With DFT-r2SCAN, we obtain for Sn₂InNa (P2₁2₁2₁) a ΔH_f of -0.22 eV/atom. With DFT-HSE06, we obtain for Y₂SeS₂ (Immm) (remark: with a line 76% as strong at 308 cm⁻¹) an ω of the strongest Raman line (ω > 50 cm⁻¹, HSE06) of 171 cm⁻¹. Calculations on the (01-18) surface of Zr4PbC3 (R-3m) with DFT-r2SCAN yield a WF of 3.52 eV. Calculations on the (201) surface plane of P₂O₃F₄ (Cmcm) with r²SCAN+rVV10 yield a γ_surf of 0.12 J/m2. Calculations on the (101̄7) surface plane of SnCaO₃ (R3̄) with DFT-r2SCAN yield a γ_surf of 1.10 J/m2. Calculations on parawollastonite (CaSiO3) (P21/c) with DFT-r2SCAN yield a volumetric mass density of 2.91 g/cm^3, an E_compound − E_competing phases of -28 meV per atom and a cohesion energy of 6.33 eV/atom. Measurements on it find a density of 2.905 g/cm³. With DFT-r2SCAN, we obtain for Pd₅Ni₃ (P4/mmm) a mean atomic volume of 13.4 Å^3/atom. Calculations on Ga₃ZnZr₄ (Pmm2) with DFT-r2SCAN yield a bulk elastic modulus of 120 GPa.